Simulation summary

* TaMoSe4, sheet: PBEsol mean NN distance 2.542 angstrom, height difference Δz between the highest and lowest atoms 3.340 angstrom, cell parameter a 3.352 angstrom, b-axis lattice constant 5.812 angstrom, average distance from Se to its 3 nearest neighbors 2.552 angstrom
* Ni5Li4Ga (space group P4/m), (110) surface, 8.8 Å film: PBE WF 3.50 eV